Task: estimate the DFT-HSE06 result for Ag(i) diffusion in boron nitride in P63/mmc (hexagonal, q = 0, unpaired electrons: 1).
Answer: migration barrier (within the (0 0 1) plane) 0.07 eV

Q: What does DFT-r2SCAN give for migration of the In(La)–V(La) pair in lanthanum oxide in P-3m1 (hexagonal, q = -3)?
A: The migration barrier (within the (0 0 1) plane) is 1.50 eV, the top of the highest hop in which the guest moves is 1.35 eV and the upper bound on the migration barrier (in all three dimensions) is 1.87 eV.

Task: estimate the DFT-r2SCAN result for N migration by the vacancy mechanism in Y2O3 in Ia-3 (bixbyite, on O's site, paired with a vacancy of O, charge -1) (remark: At the highest saddle the closed shell isn't the lowest electronic state).
Answer: migration barrier (in all three dimensions) 2.53 eV and top of the highest hop in which the guest moves 2.51 eV

Q: What does DFT-HSE06 give for Mo migration by the interstitial mechanism in Al2O3 (θ-phase, charge +2, unpaired electrons: 2) (remark: this method missed its lab check)?
A: The migration barrier (along [0 1 0]) is 0.94 eV.

Q: What does r2SCAN on a learned potential's paths give for Pb(i) diffusion in PZT 25/75 in I4mm (ion charge: 2, path: the easiest)?
A: The migration barrier is 0.12 eV.

Q: What does DFT-HSE06 give for Mo migration by the interstitial mechanism in InP (zinc-blende, charge +1, unpaired electrons: 5) (remark: The test that the top is a first-order saddle didn't settle)?
A: The migration barrier (in all three dimensions) is 1.03 eV.

Task: estimate the RPA+ on r2SCAN's orbitals result for Cl migration by the vacancy mechanism in ZnSe (zinc-blende, on Se's site, paired with a vacancy of Se, charge +1) (remark: this method missed its lab check).
Answer: migration barrier (in all three dimensions) 2.40 eV

Task: estimate the DFT-HSE06 result for migration of the Al(Hf)–V(Hf) pair in hafnium oxide in Pca21 (polar orthorhombic, q = -5) (remark: The guest and the vacancy have formal charges of one sign, so they may repel, and be kept together only by the definition).
Answer: migration barrier (along [0 0 1]) 2.29 eV and top of the highest hop in which the guest moves 1.31 eV